the transition state of the gas-phase abstraction Cu(P(CH3)3)(acac) + NH2 → Cu(P(CH2)(CH3)2)(acac) + NH3, doublet path; acac: acetylacetonate; ωB97X-D3(BJ); C-H distance (breaking bond): 1.51 Å; C-H Mayer bond order (breaking bond): 0.51; N-H distance (forming bond): 1.26 Å; N-H Mayer bond order (forming bond): 0.48
reactant complex of the gas-phase oxidative addition Ru(Me-amd)2(CO) + CH4 → RuH(Me-amd)2(CH3)(CO), singlet; Me-amd: N,N'-dimethylacetamidinate; ωB97X-D3(BJ); C-H distance (bond that the reaction breaks): 1.10 Å; C-H Mayer bond order (bond that the reaction breaks): 0.93; Ru-C distance (bond that the reaction forms): 2.73 Å; Ru-C Mayer bond order (bond that the reaction forms): 0.14; Ru-H distance (bond that the reaction forms): 2.32 Å; Ru-H Mayer bond order (bond that the reaction forms): 0.06
gas-phase abstraction Ir(MeCp)(chd) + F → Ir(cyclo[CH2CHCHCHCHCH])(MeCp) + HF, chd: 1,3-cyclohexadiene; ωB97X-D3(BJ); C-H distance (reacting bond in the first reactant): 1.11 Å; C-H Mayer bond order (reacting bond in the first reactant): 0.93; Hirshfeld charge on the Ir in the first reactant: 0.15 e; Hirshfeld charge on the C at the reaction site in the first reactant: -0.08 e
reactant complex of the gas-phase abstraction Cu(Me-amd) + O → Cu(CH3NC(CH2)NCH3) + OH, triplet; Me-amd: N,N'-dimethylacetamidinate; ωB97X-D3(BJ); C-H distance (bond that the reaction breaks): 1.10 Å; C-H Mayer bond order (bond that the reaction breaks): 0.94; O-H distance (bond that the reaction forms): 6.11 Å; O-H Mayer bond order (bond that the reaction forms): 0.00
reactant complex of the gas-phase abstraction Ni(tmeda)Cl2 + F → Ni(CH3N(CH2)CH2CH2N(CH3)CH3)Cl2 + HF, doublet; tmeda: tetramethylethylenediamine; ωB97X-D3(BJ) (remark: spin-contaminated); C-H distance (bond that the reaction breaks): 1.09 Å; C-H Mayer bond order (bond that the reaction breaks): 0.95; F-H distance (bond that the reaction forms): 2.11 Å; F-H Mayer bond order (bond that the reaction forms): 0.02
reactant complex of the gas-phase abstraction SiH(N(CH3)2)3 + Cl → SiH(N(CH2)(CH3))(N(CH3)2)2 + HCl, total electron spin 1/2; ωB97X-D3(BJ); C-H distance (bond that the reaction breaks): 1.10 Å; C-H Mayer bond order (bond that the reaction breaks): 0.95; Cl-H distance (bond that the reaction forms): 2.91 Å; Cl-H Mayer bond order (bond that the reaction forms): 0.00
gas-phase abstraction Si(CH3)3(N(CH3)2) + F → Si(CH3)3(N(CH2)(CH3)) + HF; ωB97X-D3(BJ); C-H distance (reacting bond in the first reactant): 1.10 Å; C-H Mayer bond order (reacting bond in the first reactant): 0.96; Hirshfeld charge on the C at the reaction site in the first reactant: -0.07 e
reactant-side complex on the gas-phase abstraction pathway from W(CH₃)₆ + Cl to W(CH₂)(CH₃)₅ + HCl, total electron spin 1/2; ωB97X-D3(BJ); C-H distance (bond that the reaction breaks): 1.22 Å; C-H Mayer bond order (bond that the reaction breaks): 0.60; Cl-H distance (bond that the reaction forms): 1.65 Å; Cl-H Mayer bond order (bond that the reaction forms): 0.39
abstraction TS for Ti(CH₃)Cl₃(g) + CH₃(g) → Ti(CH₂)Cl₃(g) + CH₄(g), on the S = 1/2 spin surface; ωB97X-D3(BJ); C-H distance (breaking bond): 1.29 Å; C-H Mayer bond order (breaking bond): 0.53; C-H distance (forming bond): 1.41 Å; C-H Mayer bond order (forming bond): 0.49
transition state of the gas-phase abstraction Rh(C2H4)2(acac) + Br → Rh(CH3C(O)CHC(CH2)O)(C2H4)2 + HBr, doublet path; acac: acetylacetonate; ωB97X-D3(BJ); C-H distance (breaking bond): 1.51 Å; C-H Mayer bond order (breaking bond): 0.33; Br-H distance (forming bond): 1.55 Å; Br-H Mayer bond order (forming bond): 0.70
abstraction TS for Si(CH₃)₄(g) + CF₃(g) → Si(CH₂)(CH₃)₃(g) + CHF₃(g), on the S = 1/2 spin surface; ωB97X-D3(BJ); C-H distance (breaking bond): 1.30 Å; C-H Mayer bond order (breaking bond): 0.59; C-H distance (forming bond): 1.40 Å; C-H Mayer bond order (forming bond): 0.45
reactant-side complex on the gas-phase abstraction pathway from Nb(CH₃)₃Cl₂ + O to Nb(CH₂)(CH₃)₂Cl₂ + OH, spin triplet; ωB97X-D3(BJ); C-H distance (bond that the reaction breaks): 1.10 Å; C-H Mayer bond order (bond that the reaction breaks): 0.93; O-H distance (bond that the reaction forms): 3.11 Å; O-H Mayer bond order (bond that the reaction forms): 0.00